Within HSE12s, Hf2MoPb [P4/mmm] is found to have a calculated bandgap of 0.00 eV.
Ca3MoO6 [C2/m] was studied in HSE, where its calculated bandgap equals 3.79 eV.
Fe13Ge3 [Pm-3m] (uniaxial [111] strain of +1.5%) was studied in HSE12s, where its calculated bandgap equals 0.00 eV.
V2Al5Fe [Cmmm] (at 2.5 gigapascals) was studied in GGA-PBEsol, where its calculated bandgap equals 0.00 eV.